DFT results

| Crystal | Space group | Method | Result |
|---|---|---|---|
| C11b TaNi$_{2}$ | - | DFT-r2SCAN | resistivity–mean free path product along the worst axis 16.3 ×10⁻¹⁶ Ω m² |
| Ba$_{2}$AuGa$_{2}$ | #15 | DFT-r2SCAN | resistivity–mean free path product along the worst axis 44.2 ×10⁻¹⁶ Ω m² |
| Zr$_{2}$CuAl | #123 | DFT-r2SCAN | resistivity–mean free path product along the worst axis 32.8 ×10⁻¹⁶ Ω m² |
| UPH | #187 | DFT-r2SCAN | resistivity–mean free path product along the worst axis 458 ×10⁻¹⁶ Ω m²; spin polarization of the current 54 % |
| TiNb$_{14}$Sn | #123 | DFT-r2SCAN | resistivity–mean free path product along the worst axis 8.27 ×10⁻¹⁶ Ω m² |
| Pd$_{5}$Ag | #65 | DFT-r2SCAN | resistivity–mean free path product along the worst axis 9.34 ×10⁻¹⁶ Ω m²; spin polarization of the current 12 % |
| Nb$_{6}$MnRu$_{5}$ | #71 | DFT-r2SCAN | resistivity–mean free path product along the worst axis 26.3 ×10⁻¹⁶ Ω m² |
| La2ScZn3Ga4 | P-4m2 | DFT-r2SCAN | resistivity–mean free path product along the worst axis 126 ×10⁻¹⁶ Ω m² |
| La$_{2}$Ni$_{4}$InGe$_{3}$ | #115 | DFT-r2SCAN | resistivity–mean free path product along the worst axis 24.5 ×10⁻¹⁶ Ω m² |
| La$_{6}$ON$_{5}$ | #12 | DFT-r2SCAN | resistivity–mean free path product along the worst axis 34.1 ×10⁻¹⁶ Ω m² |
| MgMn2Pt3 | P4/mmm | DFT-r2SCAN | resistivity–mean free path product along the worst axis 29.1 ×10⁻¹⁶ Ω m² |
| MgZr$_{8}$ | #139 | DFT-r2SCAN | resistivity–mean free path product along the worst axis 23.1 ×10⁻¹⁶ Ω m² |